First-principles data

Zr₂RhZn₃ [R-3m] / r²SCAN / enthalpy of formation -0.5 eV per atom
Sc₄CoCu [P4/mmm] / r²SCAN / enthalpy of formation -0.2 eV per atom
Pu₂Pt₃Si₅ [Ibam] / r²SCAN / enthalpy of formation -0.9 eV per atom
Mn₂Rh₃Ge [Cmmm] / r²SCAN / enthalpy of formation -0.6 eV per atom
BiIn₂Se₄ [I4/m] / r2SCAN+rVV10 / enthalpy of formation -0.5 eV per atom
CsTiO(AsO4) [Pna21] / r²SCAN / enthalpy of formation -2.3 eV per atom
Sr2EuPtO6 [P21/c] / r²SCAN / enthalpy of formation -2.3 eV per atom
Mn(HSO₄)₂·H₂O [P2₁/c] / r2SCAN+U+rVV10 / enthalpy of formation -1.5 eV per atom
Sr₂Ca₆IrPt [Fm-3m] / r²SCAN / enthalpy of formation -0.3 eV per atom
Rb₄HfO₄ [P-1] / r²SCAN / enthalpy of formation -2.2 eV per atom
SrMnCoP₂ [I-4m2] / r²SCAN / enthalpy of formation -0.9 eV per atom
Cs₃Rb₂InI₆ [C2/m] / r2SCAN+rVV10 / enthalpy of formation -1.5 eV per atom
Pd2AuO4 [I41/a] / r²SCAN / enthalpy of formation -0.4 eV per atom
La₆Co₂Sn [C2/m] / r²SCAN / enthalpy of formation -0.2 eV per atom
Sc₂MnAl₃ [P6₃/mmc] / r²SCAN / enthalpy of formation -0.5 eV per atom
LaMgSi2 [I41/amd] / r²SCAN / enthalpy of formation -0.6 eV per atom
Zr4Cr4MnFe3 [Amm2] / r²SCAN / enthalpy of formation 0.0 eV per atom
Li₂Mg₃Au₂Cd [P-4m2] / r²SCAN / enthalpy of formation -0.5 eV per atom
V₂Cr₆Mn [C2/m] / r²SCAN / enthalpy of formation 0.0 eV per atom
LaInGeS₄ [P2₁] / r2SCAN+rVV10 / enthalpy of formation -1.2 eV per atom
Na₂Mn(CO₃)(SO₄) [P2₁/m] / r2SCAN+U / enthalpy of formation -1.9 eV per atom
Sr₃IrSb₃ [C2/m] / r2SCAN+rVV10 / enthalpy of formation -0.9 eV per atom
La₃MnAl₃Si₂ [P-62m] / r²SCAN / enthalpy of formation -0.6 eV per atom
Ba₄CuIr₂O₉ [P1] / r2SCAN+U / enthalpy of formation -2.1 eV per atom